LaPdPt<sub>3</sub>Al<sub>3</sub> (P2/m, No. 10) was studied in r²SCAN, where its mean distance from Pt to its 4 nearest neighbours equals 2.589 Å and its mean distance from Pd to its 4 nearest neighbours equals 2.538 Å. Within r²SCAN, Pd<sub>2</sub>PtB<sub>2</sub> (C2, No. 5) is found to have a mean distance from Pt to its 4 nearest neighbours of 2.141 Å and a mean distance from Pd to its 4 nearest neighbours of 2.208 Å. Within r²SCAN, PdPt<sub>5</sub>B<sub>4</sub> (C2, No. 5) is found to have a mean distance from Pt to its 4 nearest neighbours of 2.196 Å and a mean distance from Pd to its 4 nearest neighbours of 2.257 Å.